Simulation summary

tetragonal calcium indium nitride (CaInN) (No. 129) (species: N2, start: crystal) was studied in r²SCAN, where its weight fraction released as N2 in the first step equals 4.1 %.